{"compound": "zincblende SiC", "system": "Mo_C center, defect charge +2, Mo in a relaxed off-site position, scattering by free carriers excluded, 1e20 defects per cm³", "method": "PBEsol (partly with r2SCAN force constants) + T-matrix and Boltzmann transport", "remark": "the same calculation in r2SCAN missed its lab check on dopants that give free carriers; the defect's scattering is probably a little low; may not be converged in the phonon mesh; from a small supercell, whose images affect the defect strongly", "lattice contribution to the thermal conductivity at 200 K [W/m·K]": 190, "lattice contribution to the thermal conductivity at 400 K [W/m·K]": 119, "lattice contribution to the thermal conductivity at 600 K [W/m·K]": 89.5}